ZrO₂ (polar orthorhombic, No. 29) doped with Ba and Ta on 3.12% and 6.25% of the cation sites respectively, σ = 0, single SQS configuration, Zr₂₉Ta₂BaO₆₄ by HSE06 on r2SCAN+rVV10 geometries (remark: not checked against measurements) -> calculated band gap (counting any defect levels) 4.97 eV
gaseous InCpCl2, name: dichloro(cyclopentadienyl)indium by binary-encounter-Bethe (BEB) theory on G0W0 levels//ωB97X-D3(BJ) (remark: not checked against measurements) -> electron-impact ionization rate coefficient (Maxwellian electrons, kT = 2 eV) 6.6e-16 m³/s, electron-impact ionization rate coefficient (Maxwellian electrons, kT = 3 eV) 5.2e-15 m³/s, electron-impact ionization rate coefficient (Maxwellian electrons, kT = 5 eV) 3.2e-14 m³/s, electron-impact ionization rate coefficient (Maxwellian electrons, kT = 10 eV) 1.6e-13 m³/s
conversion of surface-bound cyclo[CCCH₂CH₂CCCHCH] to cyclo[CCCH₂CHCCCHCH] by O adatoms, with OH* as co-product, on Ir(100) by rev-vdW-DF2 (remark: this method missed its lab check) -> activation barrier from the separately adsorbed reactants 1.15 eV
clean AlAs(110), neutral Te atom on As's site, 1.36 nm² cell by HSE06-D3(BJ)//r2SCAN+rVV10 (remark: r2SCAN+rVV10 missed its lab check; its electronic state is in doubt) -> segregation energy from the sixth atomic layer to the top atomic layer (negative if favourable) -0.98 eV, segregation energy from the sixth atomic layer to the second atomic layer (negative if favourable) -0.35 eV, segregation energy from the sixth atomic layer to the third atomic layer (negative if favourable) -0.39 eV, segregation energy from the sixth atomic layer to the fourth atomic layer (negative if favourable) -0.23 eV